Task: estimate the PBEsol+SOC result for Br₃CoK (P6₃/mmc, hexagonal) (FM spin arrangement).
Answer: net magnetic moment 0.6 μB/atom